{"formula": "zinc and titanium co-doped AlN, hexagonal BN-like polymorph with planarity enforced, 8.33% and 8.33% of cation sites respectively", "case": "clamped to the wurtzite phase's (0001) plane at -3% biaxial strain, one quasi-random Al40Zn4Ti4N48 cell", "xc": "PBEsol", "remark": "not checked against measurements", "ΔE relative to the wurtzite film [meV per formula unit]": 556.5}
{"formula": "calcium and hafnium co-doped AlN, hexagonal BN-like polymorph with planarity enforced, 16.7% and 16.7% of cation sites respectively", "case": "clamped to the wurtzite phase's (0001) plane at 0% biaxial strain, one quasi-random Al32Ca8Hf8N48 cell", "xc": "HSE06 on r2SCAN+rVV10 geometries", "remark": "not checked against measurements", "ΔE relative to the wurtzite film [meV per formula unit]": 316.7}
{"formula": "layered hexagonal (held flat) Al0.75Sc0.25N with Hf on 6.25% of the cation sites and compensating vacancies on 2.08% of the cation sites", "case": "clamped to the wurtzite phase's (0001) plane at -2% biaxial strain, one quasi-random Al32Sc12Hf3N48 cell", "xc": "r2SCAN+rVV10", "remark": "not checked against measurements", "ΔE relative to the wurtzite film [meV per formula unit]": 318.5}
{"formula": "magnesium and titanium co-doped AlN, hexagonal BN-like polymorph with planarity enforced, 16.7% and 16.7% of cation sites respectively", "case": "clamped to the wurtzite phase's (0001) plane at -3% biaxial strain, one quasi-random Al32Mg8Ti8N48 cell", "xc": "LDA", "remark": "not checked against measurements", "ΔE relative to the wurtzite film [meV per formula unit]": 464.9}
{"formula": "layered hexagonal (held flat) AlN with Ca on 16.7% of the cation sites and Ti on 16.7% of the cation sites", "case": "clamped to the wurtzite phase's (0001) plane at 0% biaxial strain, one quasi-random Al32Ca8Ti8N48 cell", "xc": "r2SCAN+rVV10", "remark": "not checked against measurements", "ΔE relative to the wurtzite film [meV per formula unit]": 334.4}
{"formula": "zinc and silicon co-doped AlN, hexagonal BN-like polymorph with planarity enforced, 16.7% and 16.7% of cation sites respectively", "case": "clamped to the wurtzite phase's (0001) plane at 0% biaxial strain, one quasi-random Al32Zn8Si8N48 cell", "xc": "r2SCAN", "remark": "not checked against measurements", "ΔE relative to the wurtzite film [meV per formula unit]": 511.1}
{"formula": "layered hexagonal AlN, held flat, with Zr substituted on 6.25% of cation sites and 2.08% of cation sites left vacant for charge compensation", "case": "clamped to the wurtzite phase's (0001) plane at -2% biaxial strain, one quasi-random Al44Zr3N48 cell", "xc": "LDA", "remark": "not checked against measurements", "ΔE relative to the wurtzite film [meV per formula unit]": 442.4}
{"formula": "gadolinium-doped GaN, hexagonal BN-like polymorph with planarity enforced, 33.3% cation-site doping", "case": "clamped to the wurtzite phase's (0001) plane at +3% biaxial strain, one quasi-random Ga32Gd16N48 cell", "xc": "r2SCAN+rVV10", "remark": "not checked against measurements", "ΔE relative to the wurtzite film [meV per formula unit]": 250.3}
{"formula": "calcium and titanium co-doped AlN, hexagonal BN-like polymorph with planarity enforced, 8.33% and 8.33% of cation sites respectively", "case": "clamped to the wurtzite phase's (0001) plane at +1% biaxial strain, one quasi-random Al40Ca4Ti4N48 cell", "xc": "HSE06 on r2SCAN+rVV10 geometries", "remark": "not checked against measurements", "ΔE relative to the wurtzite film [meV per formula unit]": 295.3}